Formula & Space group & System & Method & Formation enthalpy [eV] \\
\hline
Ga$_7$Te$_{10}$ (gallium telluride) & R32 & neutral tellurium vacancy (V$_{\mathrm{Te}}$) (site 5 of 5), Te-rich environment, 34 atoms per supercell & MACE-MPA-0+D3(BJ) (machine-learned potential) & 2.0 \\